1. TaSiC2 in P-4m2, P substituting for C, 1 in 16: DFT-PBE D(E) averaged from about 0.4 eV below to about 0.4 eV above E$_F$ 0.452 states/eV per atom
2. Li$_2$ZnVO$_4$ in P$\bar{6}$m2, neutral vanadium monovacancy (v$_\text{V}$), 32-atom cell: LDA+U (remark: doubtful) D(E) averaged from about 0.4 eV below to about 0.4 eV above E$_F$ 0.325 states/eV per atom
3. Ru$_3$RhCo$_2$Al$_6$ in Cmmm: WC D(E) averaged from about 0.4 eV below to about 0.4 eV above E$_F$ 0.611 states/eV per atom
4. CuNi$_3$Al$_4$ in Im$\bar{3}$m: DFT-PBEsol D(E) averaged from about 0.4 eV below to about 0.4 eV above E$_F$ 0.336 states/eV per atom
5. LaRu$_3$B$_2$ in P6/mmm: DFT-r2SCAN D(E) averaged from about 0.4 eV below to about 0.4 eV above E$_F$ 0.676 states/eV per atom
6. ordered Mo$_{0.5}$W$_{0.5}$Co$_2$ in F$\bar{4}$3m, Co-site Mn (MnCo), 25% Mn: WC D(E) averaged from about 0.4 eV below to about 0.4 eV above E$_F$ 1.282 states/eV per atom, DOS spin polarization near E$_F$ 11.12 %, net μ$_{spin}$ per cell 2.853 Bohr magnetons, largest on-site spin moment 1.619 Bohr magnetons
7. NaSb$_2$ in Fd$\bar{3}$m: DFT-r2SCAN (remark: doubtful) D(E) averaged from about 0.4 eV below to about 0.4 eV above E$_F$ 0.222 states/eV per atom
8. MoN in P3m1: r2SCAN+rVV10 D(E) averaged from about 0.4 eV below to about 0.4 eV above E$_F$ 0.528 states/eV per atom